DFT results

Task: estimate the PBE+D3(BJ) result for MnBiSbTe4 (R3m).
Answer: E_form -0.17 eV/atom

Q: What does GGA-PBE give for PtCeSi₂ (Cmcm, orthorhombic)?
A: The E_form is -0.99 eV/atom.

Q: What does GGA-PBE give for Bi₂Ag₂K₃Cs (Pm, monoclinic)?
A: The E_form is -0.33 eV/atom.

Task: estimate the GGA-PBE result for AgTeSe₂ (I4/mmm, tetragonal) (remark: doubtful: it includes the strain energy of another functional's geometry).
Answer: E_form 0.02 eV/atom